{"compound": "GeSiO4", "space_group": "C2", "method": "PBE", "remark": "doubtful", "hole effective mass (harmonic mean over directions) [m_e]": 4.814}
{"compound": "WMoO6", "space_group": "P4mm", "system": "neutral W-on-Mo antisite defect (W_Mo), 32 atoms per supercell, pure elements as reference", "method": "PBEsol", "remark": "doubtful", "ΔEf [eV]": -0.8}
{"compound": "K3NaBa2Sn2O8", "space_group": "P1", "method": "PBEsol", "V/N [Å³/atom]": 17}
{"compound": "TiNbO4", "system": "(100) film, about 10 Å thick ({110} on the underlying tetragonal axes), with S for the outermost O", "method": "PBEsol", "mean nearest-neighbour (NN) spacing [Å]": 2.002, "thickness excluding van der Waals radii [Å]": 10.43, "distance from a substituent to the closest unsubstituted atom of the slab [Å]": 2.320}
{"compound": "PbGeCSi", "space_group": "R3m", "system": "N substituting for C (N_C), doped with 14.3% nitrogen", "method": "PBEsol", "mean density of states in a window of roughly ±0.4 eV centred on EF [states/eV per atom]": 0.152}
{"compound": "AgAl3", "space_group": "C2/m", "system": "(001) surface, thickness t = 5.0 Å", "method": "vdW-DF-cx", "remark": "doubtful: it includes the strain energy of another functional's geometry", "specific surface energy [J m-2]": 1.0}
{"compound": "CaZrS3", "space_group": "Pnma", "system": "(010) surface, thickness t = 7.4 Å", "method": "r2SCAN+D3(BJ)", "remark": "doubtful: it includes the strain energy of another functional's geometry", "specific surface energy [J m-2]": 0.9}
{"compound": "BN", "system": "2D sheet", "method": "PBE", "calculated band gap [eV]": 4.6}
{"compound": "rock-salt ZrN", "system": "neutral O interstitial defect (O_i), supercell size: 32 atoms, chemical potential limit: N-rich", "method": "SevenNet-l3i5 (machine-learned potential)", "ΔEf [eV]": -0.4}
{"compound": "InGa2P3", "space_group": "Cmc2_1", "system": "(110) surface, thickness t = 11.6 Å", "method": "LDA", "remark": "doubtful: it includes the strain energy of another functional's geometry", "specific surface energy [J m-2]": 0.8}
{"compound": "alpha-Si3N4", "system": "neutral N-site vacancy (V_N) (site 1 of 4), supercell size: 28 atoms, chemical potential limit: N-rich", "method": "PET-OMat-S (machine-learned potential)", "ΔEf [eV]": 5.2}
{"compound": "Fe3Co", "space_group": "Pmma", "system": "(100) surface, 5.9 Å film", "method": "LDA", "mean density of states in a window of roughly ±0.2 eV centred on EF [states/eV per atom]": 0.952, "spin polarisation near the Fermi level [%]": -42.78, "highest spin moment of any atom [μB]": 2.729}
{"compound": "K2NaLiTa4O12", "space_group": "Amm2", "method": "SevenNet-l3i5 (machine-learned potential)", "remark": "doubtful: the cell and its end members may not have kept one structure", "excess enthalpy over a mechanical mixture of Pmm2 KLiTa2O6 and Pmm2 KNaTa2O6 [meV atom⁻¹]": 2.428}
{"compound": "WMoSi4", "space_group": "P4/mmm", "method": "PBEsol", "a-axis lattice constant [Å]": 3.200, "unit-cell parameter c [Å]": 7.828, "mass density [g/cm³]": 8.122, "mean nearest-neighbour (NN) spacing [Å]": 2.595, "minimum atomic pair distance r_min [Å]": 2.576}
{"compound": "hcp Hf", "system": "(11-20) surface, thickness t = 9.6 Å", "method": "optB88-vdW", "remark": "doubtful", "mean density of states in a window of roughly ±0.2 eV centred on EF [states/eV per atom]": 0.789}
{"compound": "Al2MnCu", "space_group": "P4/mmm", "system": "(110) surface, thickness t = 7.9 Å", "method": "PBEsol", "mean nearest-neighbour (NN) spacing [Å]": 2.526, "slab thickness between the outermost nuclei [Å]": 6.120, "minimum atomic pair distance r_min [Å]": 2.498}